Calculated properties

Crystal & System & Method & Remark & Result \\
\hline
a 2-atom Co cluster on Ru(0001), with a full layer of H in fcc hollows & lowest form found, including any reaction with the surface & r²SCAN+rVV10 & it reacts with the surface, and a lower structure may well be missing & shortest Co-Co distance within the cluster 2.37 Å; shortest distance to a surface H atom 1.67 Å; net Bader charge on the cluster 1.02 e; net Hirshfeld spin moment on the cluster 3.8 μB; adhesion energy against the free cluster frozen in this shape (positive if bound) 5.72 eV \\
a 3-atom Co cluster on Si(100)-(2×1), with one F on each dimer atom & lowest form found, including any reaction with the surface & r²SCAN+rVV10 & an atom lies within the surface; it reacts with the surface, and a lower structure may well be missing & shortest Co-Co distance within the cluster 2.35 Å; shortest distance to a surface Si atom 2.17 Å; net Hirshfeld spin moment on the cluster 2.8 μB; adhesion energy against the free cluster frozen in this shape (positive if bound) 7.43 eV \\
a 3-atom Co cluster on bare TiC(100) & lowest flat-lying form & r²SCAN+rVV10 & - & shortest Co-Co distance within the cluster 2.26 Å; shortest distance to a surface C atom 1.82 Å; net Bader charge on the cluster 0.41 e; net Hirshfeld spin moment on the cluster 6.2 μB; adhesion energy against the free cluster frozen in this shape (positive if bound) 6.95 eV \\
a 2-atom Co cluster on monolayer WS2 & lowest heaped or upright form & r²SCAN+rVV10 & - & shortest Co-Co distance within the cluster 2.19 Å; shortest distance to a surface S atom 2.20 Å; net Bader charge on the cluster 0.38 e; net Hirshfeld spin moment on the cluster 4.0 μB; adhesion energy against the free cluster frozen in this shape (positive if bound) 2.19 eV \\
a 6-atom Co cluster on TiN(111), with a full layer of NH in the places of the next N & lowest heaped or upright form & r²SCAN+rVV10 & an idealized termination & shortest Co-Co distance within the cluster 2.35 Å; shortest distance to a surface N atom 1.88 Å; net Bader charge on the cluster 1.59 e; net Hirshfeld spin moment on the cluster 6.9 μB; adhesion energy against the free cluster frozen in this shape (positive if bound) 6.56 eV \\
supported Co_6 cluster on bare WC(0001), W-terminated & lowest heaped or upright form & r²SCAN+rVV10 & - & shortest Co-Co distance within the cluster 2.27 Å; shortest distance to a surface W atom 2.43 Å; net Bader charge on the cluster -1.06 e; net Hirshfeld spin moment on the cluster 10.2 μB; adhesion energy against the free cluster frozen in this shape (positive if bound) 14.35 eV \\
supported Co_2 cluster on 1L HfS2 (1T polytype) & lowest heaped or upright form & r²SCAN+rVV10 & - & shortest Co-Co distance within the cluster 2.31 Å; shortest distance to a surface S atom 2.18 Å; net Bader charge on the cluster 0.59 e; net Hirshfeld spin moment on the cluster 3.9 μB; adhesion energy against the free cluster frozen in this shape (positive if bound) 3.26 eV \\
Co2/Cu(100) & lowest flat-lying form & r²SCAN+rVV10 & - & shortest Co-Co distance within the cluster 2.43 Å; shortest distance to a surface Cu atom 2.37 Å; net Bader charge on the cluster 0.22 e; net Hirshfeld spin moment on the cluster 4.2 μB; adhesion energy against the free cluster frozen in this shape (positive if bound) 5.40 eV \\